Simulation summary

* triclinic SnFe2TlO6 in No. 1: r2SCAN+U thallium electric field gradient (Vzz) 26.1 ×10²¹ V/m², asymmetry parameter of the electric field gradient at Tl 0.13, tin electric field gradient (Vzz) 3.65 ×10²¹ V/m², asymmetry parameter of the electric field gradient at Sn 0.47
* orthorhombic Au5Ca6Ge in No. 65: r2SCAN meta-GGA occupation n_5d per Au atom 9.9, Au 5d-band center vs. EF (occupied states) -4.63 eV, occupation n_4s per Ge atom 1.7, Ge 4s-band center vs. EF (occupied states) -7.87 eV, occupation n_4p per Ge atom 4.1, Ge 4p-band center vs. EF (occupied states) -1.42 eV